{"formula": "scandium indium nitride Sc5InN6", "sg": "C2/m, #12", "case": "(100) face, t_film = 14.3 Å", "xc": "SevenNet-0 (machine-learned potential)", "γ_surf [J/m^2]": 2.30}
{"formula": "LaIrNiAs2", "sg": "P4/nmm", "case": "(100) surface, 8.7 Å film", "xc": "DFT (PBE)", "γ_surf [J/m^2]": 0.93}
{"formula": "CuPt-ordered GaP0.5As0.5", "case": "(11-20) face, t_film = 5.9 Å", "xc": "DFT (LDA)", "remark": "doubtful: it includes the strain energy of another functional's geometry", "γ_surf [J/m^2]": 0.95}
{"formula": "RhNiAs", "sg": "P4/nmm", "case": "(100) surface, 5.3 Å film", "xc": "DFT (PBE)", "remark": "doubtful: it includes the strain energy of another functional's geometry", "γ_surf [J/m^2]": 1.44}